Computed values

formula & case & method & remark & result \\
\hline
one tantalum atom replacing a host atom in the outermost atomic plane of the stepped (321) face of molybdenum & - & rev-vdW-DF2 & this method missed its lab check on pure metals & substitution energy E$_{sub}$ (Ta on the Mo site, elemental solid reference states) -0.31 eV; E$_{segr}$ from a like site at 4.0 Å depth to this site (negative if exothermic) 0.18 eV \\
N_Si defect in the topmost plane of the Si-terminated (011) surface of PtSi & axes b < a < c, N relaxes off the site & rev-vdW-DF2 & this method missed its lab check on pure metals & reaction energy of N-for-Si substitution by NH$_3$ gas, with 3/2 H$_2$(g) and solid Si as by-products 2.91 eV \\
F_Ni in NiSi(111) (Ni/Si-terminated, site depth 0.5 Å) & axes b < a < c, F relaxes off the site & BEEF-vdW on rescaled rev-vdW-DF2 geometries & the same calculation in rev-vdW-DF2 missed its lab check on pure metals; a host atom moved far off its site; metastable, as the impurity lies lower away from the site & substitution energy with F referenced to HF(g) − ½ H$_2$(g) and Ni to ferromagnetic bulk Ni 0.12 eV; E$_{segr}$ from a like site at 4.0 Å depth to this site (negative if exothermic) -3.13 eV \\
one W atom filling a single Co vacancy 4.1 Å beneath the Al/Co-terminated (110) facet of CoAl & - & rev-vdW-DF2 & this method missed its lab check on pure metals & reaction energy for substituting W for Co, consuming solid W and forming ferromagnetic solid Co 3.04 eV \\